Compound; Symmetry; System; Method; Remark; Sb 3d XPS chemical shift relative to the defect-free host [eV]
zinc-blende GaSb; F-43m; Sc incorporated on the Ga sublattice (Sc_Ga), charge 0, atom: Sb with 3 Ga at 2.64 to 2.65 Å and 1 Sc at 2.81 Å, 2.8 Å from the defect; HSE06 ΔSCF on r2SCAN geometries; "such values missed their lab check, which had only other elements; one k-point can split like atoms by about 0.3 eV"; -0.28